At the DFT-r2SCAN level, W diffusion along the coincidence interface of Mo(110) with Si-terminated 3C-SiC(111) (coincidence-site match of 6:5 surface cells, θ = 19.5°, SiC strain 2.3%, 0.2%) (remark: this method missed its lab check; an idealized interface; may depend on the cell's width) shows a migration barrier of the pair of substitutional W and a vacancy on Mo sites (along [-111]) of 2.53 eV, a migration barrier of the pair of substitutional W and a vacancy on Mo sites (along [1-12]) of 2.53 eV, a migration barrier of the W interstitial or interstitialcy (along [-111]) of 1.38 eV and a migration barrier of the W interstitial or interstitialcy (along [1-12]) of 2.10 eV.